Computed values

Formula; System; Method; Remark; Conduction band energy at the Γ point with respect to the CBM in the pristine host [eV]; Change with doping in the energy of the zone-centre valley relative to the conduction band edge [eV]; Ec(0.81 ΓX) − E_CBM in the undoped host [eV]; Δ-valley shift with respect to the CB edge due to doping (valley at 0.81 of Γ→X) [eV]
Ge (Fd-3m) with Mg on 1.56% of the Ge sites (6.8×10²⁰ cm⁻³); periodic array of neutral dopants, at the undoped r2SCAN lattice, no spin-orbit coupling, conduction band edge taken at L; HSE06 on r2SCAN geometries; not checked against measurements; -0.042; 0.008; 0.322; -0.010
0.781 at.% Mg-substituted Ge (Fd-3m, impurity density 3.4×10²⁰ cm⁻³); periodically doped with neutral impurities, r2SCAN cell parameters from before doping, excluding SOC, CB edge read at the L point; LAK on r2SCAN geometries; not checked against measurements; 0.032; -0.004; 0.300; -0.002